DFT results

| crystal | system | functional | remark | molecular E_ads, negative for exothermic adsorption [eV] |
|---|---|---|---|---|
| bare TiN(100) | (benzene)(1,3-cyclohexadiene)ruthenium adsorbed on a full inhibitor layer of butanethiol (bound by BuSH → C4H9S* + ½ H2; 5.6 per nm²), 1.78 nm² cell | optB88-vdW//r²SCAN+rVV10 | not checked against measurements; its electronic state is in doubt; the reference layer relaxed to a lower form | -0.61 |